Formula  Space group  Case  Theory  Result
orthorhombic distrontium silicide  Pnma  (100)-oriented surface  r2SCAN+rVV10  surface energy 0.72 J/m2
NiBi3  Im-3  (110) surface, no spin  r2SCAN+rVV10  surface energy 0.71 J/m2
Sr4Bi2O  I4mm  Sb on Sr's site  the study of a defect (r2SCAN+rVV10, against HSE06's band edges, with one trapped carrier's self-interaction removed)  defect's formation energy in mid-gap, under the growth that favours it 1.81 eV; defect's formation energy in mid-gap on its cheapest site, under the growth that favours it 1.80 eV
monoclinic Ba₂GeP₂  P2₁/c  -  G0W0 from r2SCAN (with r2SCAN's spin-orbit coupling added)  computed least direct gap by G0W0 with spin-orbit coupling 1.33 eV; computed excess of the least direct gap over the band gap by G0W0 with spin-orbit coupling 0.24 eV